Simulation summary

crystal & system & method & remark & result \\
\hline
amorphous In-Ga-Zn oxide (In:Ga:Zn = 1:1:4) & O atom (bonded to 1 Ga and 3 Zn; to 1 Ga and 2 Zn without the defect; 2.63 Å from the defect) at interstitial H (charge -1; as H on metal; nearest metals Zn at 1.6 Å, Zn at 1.7 Å, Ga at 3.0 Å, Ga at 3.1 Å and Zn at 3.6 Å) & HSE06 on r²SCAN geometries & such values missed their lab check; a learned potential made the glass; usually not the lowest form at this charge & C_Q (e²qQ/h) of ¹⁷O -2.73 MHz \\
indium gallium oxide (amorphous, 1 In per 1 Ga) & O atom (bonded to 2 In and 1 Ga at 1.82 to 2.11 Å), pristine, quenched model 7 & LAK on r²SCAN geometries & such values missed their lab check; a learned potential made the glass & C_Q (e²qQ/h) of ¹⁷O 5.24 MHz \\
gallium zinc oxide (amorphous, 5 Ga per 1 Zn) & O atom (bonded to 2 Ga and 1 Zn; 3.78 Å from the defect) at an O vacancy (charge 0; the missing O was bonded to 2 Ga and 1 Zn; nearest metals Ga at 1.3 Å, Zn at 1.8 Å, Ga at 2.4 Å, Ga at 2.9 Å and Zn at 3.5 Å) & HSE06 on r²SCAN geometries & such values missed their lab check; a learned potential made the glass & C_Q (e²qQ/h) of ¹⁷O 5.43 MHz \\
indium gallium oxide (amorphous, 1 In per 2 Ga) & O atom (bonded to 1 In and 3 Ga; 3.15 Å from the defect) at an O vacancy with one H 3.6 Å away (charge -1; as H on metal; the missing O was bonded to 1 In and 2 Ga; the metals nearest to the vacant site are In at 1.5 Å, Ga at 1.7 Å, In at 2.5 Å, Ga at 3.0 Å and Ga at 3.3 Å) & r2SCAN & such values missed their lab check; a learned potential made the glass; metals trap two of the electrons, and in HSE06 such forms are almost never as stable as charge +1 & C_Q (e²qQ/h) of ¹⁷O -1.07 MHz; asymmetry parameter of the nuclear quadrupole interaction 0.54 \\